| Formula | System | Method | Remark | Result |
|---|---|---|---|---|
| gaseous AlMe2(OiPr) | name: isopropoxodimethylaluminium (DMAI) | B2GP-PLYP-D3(BJ)//ωB97X-D3(BJ) | not checked against measurements; the ion is at best metastable | adiabatic electron affinity E_ea -0.12 eV; VDE of the anion 0.70 eV |
| I substituting for one Al atom in the top layer of Al/Sc-terminated Al3Sc(111) | I does not stay on-site when relaxed | RPBE on rescaled rev-vdW-DF2 geometries | the same calculation in rev-vdW-DF2 missed its lab check on pure metals | I-for-Al substitutional energy with μ(I) = E(HI, gas) − ½E(H2, gas) and μ(Al) = E(solid Al) per atom -0.44 eV; energy of the impurity at this site relative to the same kind of site 4.9 Å deep (negative means more stable here) -3.02 eV |